Calculated properties

Formula  Case  Functional  Result
bare Pt(111) substrate  ordered monolayer of the alcohol C18H38O (R-OH → RO* + ½ H2, R = octadecyl), molecules packed at 5 per nm², 1 to a cell  rev-vdW-DF2  number of gauche defects in the tails 0 per cell; average number of bonds to the surface 1 per molecule; bond distance between the adsorbate O and the surface Pt 2.03 Å
uncoated wurtzite-phase ZnO (10-10)  ordered monolayer of the phosphonic acid C11H26NO3P (R-PO(OH)2 → RPO3H* + H*, R = 11-aminoundecyl, H* on a surface anion), molecules packed at 2.98 per nm², 1 to a cell  rev-vdW-DF2  number of gauche defects in the tails 0 per cell; average number of bonds to the surface 2 per molecule; bond length ⟨r(O_mol–Zn_surf)⟩ 1.96 Å
bare Rh(111)  ordered monolayer of the carboxylic acid C12H24O2 (R-COOH → RCOO* + ½ H2, R = undecyl), 5.36 molecules per nm², 1 per cell  rev-vdW-DF2  number of gauche defects in the tails 0 per cell; average number of bonds to the surface 2 per molecule; bond length ⟨r(O_mol–Rh_surf)⟩ 2.08 Å